{"formula": "TiSi2O6", "sg": "P-31m, no. 162", "xc": "MS1", "heat of formation [eV per atom]": -2.85}
{"formula": "ScRuNiSn", "sg": "F-43m", "xc": "HSE06", "heat of formation [eV per atom]": -0.59}
{"formula": "Cd2Zn3STe4", "sg": "R3m, no. 160", "xc": "LDA", "heat of formation [eV per atom]": -0.29}
{"formula": "ScCuIn", "sg": "P63/mmc, no. 194", "xc": "mBEEF", "heat of formation [eV per atom]": -0.43}
{"formula": "SbInS3", "sg": "P21/m", "xc": "LDA", "heat of formation [eV per atom]": -0.50}
{"formula": "KRbAl2S4", "sg": "Pm, no. 6", "xc": "GGA-PBEsol", "heat of formation [eV per atom]": -1.28}
{"formula": "Zr4P2SeS3", "sg": "Pm, no. 6", "xc": "LDA", "remark": "doubtful: it includes the strain energy of another functional's geometry", "heat of formation [eV per atom]": -1.54}
{"formula": "HfMoS3Te", "sg": "P3m1, no. 156", "xc": "revTPSS", "remark": "doubtful: it includes the strain energy of another functional's geometry", "heat of formation [eV per atom]": -0.96}